Crystal	Case	Theory	Remark	Log10 of the uptake rate on TiN(100) over that on Al2O3 (150 °C)
bare TiN(100) versus amorphous Al2O3 with 7.2 OH per nm²	initial uptake of bis(ethylbenzene)molybdenum after the inhibitor pyridine (100 Pa; a layer with a one-molecule gap in each cell wherever it stays), precursor at 10 Pa	transition-state theory on r2SCAN+rVV10 (no better than guessing on published processes)	this method missed its lab check on sticking probabilities; first steps on ideal surfaces, not a film's selectivity; one patch of a glass that a learned potential made; the slab has a lower form; this approach missed its lab check on selectivity; uptake on Al2O3 may be too low; uptake on TiN(100) is rough	-12.5